Simulation summary

formula & symmetry & system & functional & remark & result \\
\hline
hafnium (Hf) & P6$_{3}$/mmc, no. 194 & substitutional Li dopant & optB86b-vdW on r2SCAN geometries & not checked against measurements & E$_{sol}$(Li) vs. bulk Li 0.78 eV \\
Si-N bond-breaking step in wet etching of SiBN (modeled by the SiF$_{3}$-NHBH$_{2}$ cluster) by liquid water & - & associative pathway in pure water, 3 extra explicit H2O & LC-ωPBE-D3(BJ)/SMD//B3LYP-D4 & this method missed its lab check; no saddle was found, so a constrained structure stands in for it; in ωB97M-V/SMD it lies below a neighboring minimum, so is no barrier from that side & Gibbs free energy of the first transition state (Si-O bond formation) relative to the separated reactants at 25 °C 22.7 kJ mol⁻¹ \\
rhodium aluminide (RhAl) & Pm-3m, no. 221 & Au diffusion via vacancies, substitutional on the Rh site, paired with a Rh vacancy, chemical potentials limited by the elemental phases or spontaneous vacancy formation, competing compounds neglected & RPBE on r2SCAN geometries & the same calculation in r2SCAN missed its lab check; an upper bound; diffusion in real samples may be far faster & diffusion activation energy at the equilibrium vacancy concentration under Rh-rich conditions 4.45 eV; diffusion activation energy at the equilibrium vacancy concentration under Al-rich conditions 2.86 eV \\
interstitial H at the interfaces of Si$_{3}$N$_{4}$ on both polar surfaces of Al$_{0.25}$Ga$_{0.75}$N & - & inside the a-Si$_{3}$N$_{4}$ film, 0.1 Å from its boundary with nitrogen-face Al$_{0.25}$Ga$_{0.75}$N(000-1) (interface no. 2), bonding partners 1 N at net charge +1, 1 Si at net charge -1 & hybrid DFT (HSE06) & one site in one model; its depth differs with its charge & net magnetic moment (spin only) in charge state -1 0.00 μB; d(H–Si), shortest bond of the H atom, q = -1 1.476 Å; IAO atomic charge of H for the defect in charge state -1 -0.15 e \\
InGaZnO$_{4}$ (R3m) doped with tungsten to 4.9×10²⁰ atoms/cm³ (4% of the gallium sites) & - & Ga and Zn on distinct layers, neutral supercell dopants, host r2SCAN lattice constants, 3m site symmetry, SOC neglected & DFT (r2SCAN) & not checked against measurements; another form is close in energy, and other methods may prefer it & percentage contribution of tungsten to the conduction band minimum (CBM) 0.5 %; conduction band edge spin splitting (minority minus majority) 0.013 eV \\
C on Si's site near the interface of nitrided SiO2 on the polar faces of 4H-SiC & - & defect 1.9 Å deep in amorphous SiO$_{2}$ from interface no. 2, nitridated SiO$_{2}$ on the C face of (000-1) 4H-SiC, at a site bound to 4 O & hybrid DFT (HSE06) & one site in one model & net magnetic moment (spin only) in charge state 0 0.00 μB; d(C–O), shortest bond of the C atom, q = 0 1.377 Å; IAO atomic charge of C for the defect in charge state 0 0.79 e \\
bilayer of WSSe (Se-W-S from the bottom) on WSSe (S-W-Se from the bottom) sliding from AbA BcB to AbA CaC stacking & - & under -2% biaxial strain, stacking listed bottom to top, anions in uppercase & DFT (LDA) & not checked against measurements & formation energy of a shear domain wall within the FK model 1.048 eV/nm; γ$_{DW}$ (tensile, Frenkel-Kontorova) 1.638 eV/nm; width of a tensile stacking boundary according to the Frenkel-Kontorova model 7.13 nm \\
third intermediate in the aqueous cleavage of the Si-N bond of SiF3-N(SiH3)2 (a cluster model of silicon nitride) by F⁻ & - & 2 further explicit waters, etchant at 1 mol/L, associative path; at this point: adduct & ωB97M-V/SMD//B3LYP-D4 & - & Si(central)–N(leaving) Wiberg index 0.35; net atomic charge of the silicon centre from intrinsic atomic orbitals 1.96 e; q$_{IAO}$(leaving N) -1.10 e; WBI(Si–O, new bond) 0.56 \\
α-quartz SiO2 & P3221 & Mg on Si's site next to a vacancy of O, net spin 0 μB at charge 0 and 1 μB at charge -1, in a metastable form at charge 0 & DFT (r2SCAN) & it has rearranged away from the named sites; such values missed their lab check & lattice relaxation energy in charge state 0, starting from the relaxed structure of charge state -1 2.14 eV; lattice relaxation energy in charge state -1, starting from the relaxed structure of charge state 0 2.84 eV \\
bare GaN(10-10) & - & C atom (bonded to 3 H and C; C-C 1.53 Å; one of 3 alike) of intact adsorbed SiH3(NiPr2), coverage 1.01 per nm² & PBEsol ΔSCF on r2SCAN+rVV10 geometries & not checked against measurements; at best metastable, as a reacted form is lower & C 1s binding energy minus that of C bonded to 3 H and C in gaseous SiH$_{3}$(NiPr$_{2}$) 0.15 eV \\
ZrSi2 & Cmcm & free-standing 1.73 nm thick (010) film, 11 atomic layers, both faces Si-terminated and cut 2.14 Å above the next Zr layer, 300 K, current along [100] & DFT (r2SCAN) & not checked against measurements & conductance per unit width in the ballistic limit 12.0 G₀/nm; conductance per unit cross-section in the ballistic limit 0.534 ×10¹⁵ S/m²; area-normalized ballistic conductance relative to bulk 1.61; conductivity relative to bulk at the same constant relaxation time 1.32 \\
amorphous multicomponent oxide with In, Ga and Zn cations in a mole ratio of 5:1:3 & - & Zn atom (bonded to 4 O; 2.95 Å from the defect) at interstitial H (charge -1; as a hydroxyl; nearest metals In at 2.3 Å, Zn at 2.5 Å, In at 2.5 Å, In at 2.7 Å and Zn at 3.0 Å) & DFT (r2SCAN) & such values missed their lab check; a learned potential made the glass; metals trap two of the electrons, and in HSE06 such forms are almost never as stable as charge +1; includes a lasting rearrangement of the glass & ⁶⁷Zn quadrupole coupling C_Q (eQV_zz/h) -17.8 MHz; asymmetry parameter η of the electric field gradient tensor 0.54 \\
HBr at the β-Si$_{3}$N$_{4}$(0001) surface, 6.0 Si–H bonds and 6.0 NH per nm² & - & not dissociated, surface concentration 0.67E14 cm-2 & RPBE-D3//r2SCAN+rVV10 & not checked against measurements; at best metastable, as a reacted form is lower in r2SCAN+rVV10 & electronic adsorption energy ΔE$_{ads}$, exothermic negative -0.36 eV \\
cubic diamond (carbon) & - & Mg–vacancy pair, charge -3, spin 1/2, about Ci symmetry, nucleus: C with 4 C at 1.53 to 1.55 Å, 2.42 Å from the atom with the most spin, mean of 4 alike & r2SCAN on HSE06 geometries & in a test radical the isotropic part was over 25% off the all-electron value & ¹³C Fermi contact term a 9.99 MHz; ¹³C anisotropic hyperfine parameter b (A∥ = a + 2b) 1.81 MHz \\
InAl$_{7}$N$_{8}$ & Cm, no. 8 & K at an interstitial site, ordered alloy, Δμ_K = -1.32 eV relative to the elemental phase & r2SCAN with HSE06 band edges & a lower state may be missing; not converged with the cell's size; not checked against measurements & formation energy at the VBM for charge state -1 15.75 eV \\
a-MgSiO$_{3}$ & - & reaction Mg-O + NH3 → Mg-NH2 + H-O of one molecule with one Mg-O bond, at one typical 1.96 Å bond of the attacked MgO4 unit, leaving-group O attached to 1 Si and 3 Mg, its other bonds at 90°, 95° and 156° to this one & r2SCAN+rVV10 & barely checked against measurements; a learned potential made the glass; other bonds change too; probably about 0.2 eV too low, to judge by coupled cluster on molecules; the search is unsure in glasses with a metal; the attacked bond doesn't fully break & energy of the activated complex relative to the free gas and the bare glass 2.08 eV; barrier height from the molecule's lowest-energy configuration adjacent to the bond 1.37 eV \\
reaction ScCp3* → ScCp2* + (Cp)* on Al/Sc-terminated Al3Sc(111) precovered with 2.5 (Cp) per nm² & - & surface cell area 2.03 nm² & optB88-vdW//rev-vdW-DF2 & the same calculation in rev-vdW-DF2 missed its lab check on clean surfaces' barriers; any barrier to entering the layer is left out; only an estimate, as no saddle converged & TS energy vs. gas-phase reactant -0.43 eV \\
amorphous multicomponent oxide with In, Ga and Zn cations in a mole ratio of 2:1:3 & - & O atom (neighbours Ga at 1.87 Å (which has 4 O), Zn at 1.96 Å (4 O), In at 2.12 Å (5 O), Zn at 2.20 Å (5 O); 2.83 Å from the defect) at an O vacancy holding one H (charge +1; as H on metal; the missing O was bonded to 2 In and 1 Ga; nearest metals In at 2.1 Å, In at 2.3 Å, Ga at 2.7 Å, Zn at 3.0 Å and Ga at 3.2 Å) & HSE06 on r2SCAN geometries & such values missed their lab check; a learned potential made the glass; includes a lasting rearrangement of the glass & ¹⁷O quadrupole coupling C_Q (eQV_zz/h) -4.23 MHz; asymmetry parameter η of the electric field gradient tensor 0.78 \\
α-Al2O3 & R-3c & Ga on Al's site next to La on Al's site, charge 0, atom: O with 3 Al at 1.83 to 1.94 Å and 1 La at 2.49 Å, 2.5 Å from the defect & r2SCAN ΔSCF & such values missed their lab check & O 1s binding energy shift with respect to the pristine bulk -0.61 eV; initial-state term of ΔE$_{B}$(O 1s) (defective minus perfect crystal) -0.47 eV; core-hole screening component of the oxygen 1s XPS chemical shift vs. the defect-free crystal -0.14 eV \\
H$_{3}$PO$_{4}$-mediated Si–N bond cleavage in the Si(OH)$_{3}$-NH$_{2}$ cluster model of SiN_x in water & - & 6 added explicit waters, c(etchant) = 1 mol/L, along the associative path & r2SCAN-D4/SMD//B3LYP-D4 & this method missed its lab check; the vibrations don't confirm a saddle & Gibbs free energy of the first transition state (Si-O bond formation) relative to the separated reactants at 25 °C -6.9 kJ mol⁻¹ \\
amorphous Ru$_{50}$Zr$_{50}$ with one Zr atom replaced by Ge & - & averaged over the different sites & PBEsol on r2SCAN geometries & the same calculation in r2SCAN missed its lab check; a learned potential made the glass; only 1 site gave a value; sites were chosen for an easy hop of the host's atom & difference in vacancy-mediated diffusion activation energy from Zr self-diffusion, taken as barrier difference less vacancy binding energy -0.19 eV \\
Ga_Zn-doped Zn$_{2}$SnO$_{4}$ (P$_{4122}$) at 6.25% site fraction, 1.5×10²¹ Ga/cm³ & - & r2SCAN cell dimensions of the dopant-free crystal, periodic neutral dopants on 6-coordinate sites with O ligands, local point group 2, spin-orbit effects excluded & LAK on r2SCAN geometries & not checked against measurements; another form is close in energy, and other methods may prefer it & electron–dopant scattering potential (rms matrix element × cell volume) for states 0.81 Å⁻¹ apart and 1.69 eV from the band edge 19 eV Å³ \\
monoclinic zirconia & - & Ti atom occupying a Zr lattice site paired with a C atom occupying an O lattice site, charge +1, spin 1/2, on the O site with 3 Zr at a mean 2.09 Å, about C1 symmetry, nucleus: Zr with 7 O at 2.03 to 2.38 Å, 3.16 Å from the atom with the most spin & PBEsol on HSE06 geometries & not checked against measurements; this charge is never the stable one & e²qQ/h (⁹¹Zr) -42.2 MHz \\
bilayer of a-Al$_{2}$O$_{3}$ on top of a-InGaZnO$_{4}$ & - & Al atom (bonded to 3 O at 1.78 to 1.79 Å and 2 F at 1.88 to 1.92 Å; bonded to the added F; 3.6 Å into the amorphous Al2O3 from the interface) at an O vacancy with added 2 F (charge 0; 2.3 Å into the amorphous Al2O3 from the interface) in a stack & HSE06 ΔSCF & atoms' shifts narrowly missed their lab check; one small model of the interface; the frozen core made Al's shifts 12% off in test molecules & Al 2p binding energy shift with respect to the same atom without the defect 1.04 eV \\